According to dielectric-dependent PBE0, BLaO3 on GaN (remark: a learned potential made the glass) has a calculated energy gap of the insulator of 6.77 eV.